Simulation summary

Task: estimate the LDA result for Na2MoO4 (Fd-3m).
Answer: enthalpy of formation -2.31 eV atom⁻¹
Measurements on it find a formation enthalpy of -368 kcal/mol (298 K).

Q: What does r²SCAN give for Ca2NBr (R-3m, No. 166) (+2.25% (0001) biaxial strain)?
A: The theoretical min. direct gap is 2.788 eV.